{"compound": "a-In–Ga–Zn–O with cation ratio In:Ga:Zn = 3:2:1", "system": "O atom (bonded to 2 In, 1 Ga and 1 Zn at 1.84 to 2.20 Å), no defects, quench #5", "method": "r2SCAN", "remark": "such values missed their lab check; a learned potential made the glass", "quadrupole coupling C_Q of ¹⁷O [MHz]": 2.31, "field-gradient asymmetry η": 0.83}